WC predicts that MgMn2Se4 [No. 227] (FM ordering) (remark: doubtful) has a near-Fermi-level density of states (DOS, window half-width ≈ 0.4 eV) of 0.745 states/eV per atom and a DOS spin polarization near E_F of -59.12 %.

GFN1-xTB (tight binding) gives Si6O [No. 162] (remark: doubtful: it relaxed to a cell whose proportions differ from the given one's by over 8%) an average volume per atom of 15.9 Å³/atom.